First-principles data

Q: What does r²SCAN molecular dynamics give for the recoil ejection of GeCl from the surface of Cl-terminated Si₀.₅Ge₀.₅(100)-(2×1) (one Cl per dimer atom) (kick along the outward normal to the group GeCl as a whole, which has 2 Ge-Ge and 1 Ge-Si bonds to the surface and whose Ge lies 2.05 Å below the highest atom, 1.22 nm² cell at 0 K, one trajectory after a recoil of 7.011 eV)?
A: The m(GeCl) within the atomic spheres at t = 15.48 fs is 0.00 μ_B, the m(GeCl) within the atomic spheres at t = 31.81 fs is 0.00 μ_B, the m(GeCl) within the atomic spheres at t = 50.45 fs is 0.22 μ_B, the m(GeCl) within the atomic spheres at t = 76.58 fs is 0.11 μ_B, the m(GeCl) within the atomic spheres at t = 100.43 fs is 0.00 μ_B and the m(GeCl) within the atomic spheres at t = 132.23 fs is 0.00 μ_B.